According to PET-OMAD-S (machine-learned potential), ordered In0.5Ga0.5As (P3m1) has a volume per atom of 25.5 Å3/atom.
According to GFN1-xTB (tight binding), a nanosheet of PtZrS4 (+2% in-plane uniaxial strain perpendicular to the shortest lattice vector) has a lowest ω_opt(Γ) (< 0 if imaginary) of 30.67 cm^-1.